Computed values

crystal & system & functional & remark & shortest bond length Zr-O [Å] & longest bond length Zr-O [Å] \\
\hline
hydroxylated monoclinic ZrO2(-111), with 4.5 bridging OH per nm² & surface Zr atom (bonded to 6 O; 1.4 Å below the adsorbate-free surface's top heavy atom) beside the adsorbed product of the step O-H* + O-Hf(C5H5)(NMe2)2* → (O)2Hf(C5H5)(NMe2)* + HNMe2 (earlier: HfCp(NMe2)3 binds at O-H and loses NMe2 as HNMe2), coverage 0.75 per nm² & r²SCAN+rVV10 & the product may have lower forms & 1.97 & 2.21 \\